Computed values

DFT-HSE06 gives yttrium on a lattice site in cubic diamond (C) (M_tot = 0 μ_B at q = +1, M_tot = 1 μ_B at q = 0) (remark: the spin is unsure; may be a broken-symmetry spin state) a ΔQ in the one-dimensional configuration coordinate diagram (+1/0) of 0.34 amu^½ Å and a largest shift in atomic position between the relaxed +1 and 0 charge states of 0.03 Å.